Calculated properties

We ran LAK on r2SCAN geometries on an O atom (bonded to 3 In; 3.33 Å from the defect) at interstitial H (charge +1; as a hydroxyl; nearest metals Ga at 2.3 Å, Ga at 2.3 Å, Zn at 2.5 Å, In at 2.9 Å and In at 3.0 Å) in a-InGaZnO4 (low density, 5.53 g/cc) (remark: such values missed their lab check; a learned potential made the glass; includes a lasting rearrangement of the glass) and found that its C_Q(¹⁷O) is 3.88 MHz.

When tricarbonyl(trimethylenemethane)ruthenium adsorbed on a full inhibitor layer of butylamine (bound by BuNH2 → C4H10N* + ½ H2; 5.6 per nm²) on bare TiN(100) (1.78 nm² cell) is calculated with r2SCAN+rVV10 (remark: not checked against measurements; its electronic state is in doubt), the E_ads of the molecule (negative = bound) is -0.30 eV.